quartz (silicon dioxide) (P3221), Li-C pair (Li_i–C_O), charge 0, spin 1/2, about C1 symmetry, nucleus: O with 2 Si at 1.61 to 1.62 Å, 2.8 Å from the atom with the most spin / DD-PBE0 on HSE06 geometries / ¹⁷O hyperfine coupling (A_xx + A_yy + A_zz)/3: -4.62 MHz / A_dip(¹⁷O) (A∥ = A_iso + 2A_dip): -4.48 MHz / ¹⁷O quadrupolar coupling constant C_Q: -5.35 MHz / N↑ − N↓ in the atom's Voronoi cell: 0.024 electrons
a-InGaZnO (In:Ga:Zn = 2:1:3), O atom (bonded to 2 In and 1 Zn; 3.27 Å from the defect) at an O vacancy holding one H (charge +1; as H on metal; the missing O was bonded to 4 In; nearest metals In at 2.1 Å, In at 2.2 Å, In at 2.4 Å, In at 2.7 Å and Zn at 3.0 Å) / HSE06 on r2SCAN geometries (remark: such values missed their lab check; a learned potential made the glass) / ¹⁷O quadrupole coupling constant (C_Q): 4.81 MHz